* L12 Pd$_{3}$Au(111) slab: DFT-r2SCAN (remark: on (111), nearest to Pd) r2SCAN activation energy for H$_{2}$O dissociation from the gas phase 0.80 eV, activation barrier E$_{a}$ for H$_{2}$O(ads) dissociation calculated with the r2SCAN functional 1.16 eV, TS energy for H$_{2}$O bond scission calculated with the r2SCAN meta-GGA 0.8 eV, r²SCAN co-adsorption energy of adjacent H$_{2}$O fragments 0.12 eV
* Rb$_{8}$PbBr$_{7}$ [P$\bar{4}$3m]: r2SCAN+rVV10 ΔH$_{f}$ -1.76 eV per atom